Compound & Symmetry & Functional & Remark & Result \\
\hline
AgBe71 & P-62m, no. 189 & r²SCAN & - & volume 8.1 Å³/atom \\
Si: silicon with 2 P added and 1 Si removed, structure c4e3ae & - & our DFT code (PBEsol) & - & energy from the start -0.47 eV \\
Rb2GeTeO6 & P-31c, no. 163 & r²SCAN & - & energy of formation -1.60 eV/atom \\
KLiO2 & Cmme, no. 67 & HSE06 & - & calculated least direct gap 5.82 eV \\
Ga-doped Ge with a doping level of 10^19.63 cm⁻³ and a growth temperature of 850 °C & - & VASP (PBEsol with hybrid band edges) & in holes, at the solubility limit & log10 of the doping limit per cm³ 20.63 \\
PrWN3 & R3c, no. 161 & HSE06 & 4f levels left out & calculated least direct gap 2.42 eV \\
TaSe2Cl2 & P-1, no. 2 & r2SCAN+rVV10 & - & density 5.76 g/cm³; energy above competing phases 59 meV/atom; cohesive energy 4.38 eV/atom \\
NaVO3·H2O & P21, no. 4 & r²SCAN & - & energy of formation -1.94 eV/atom \\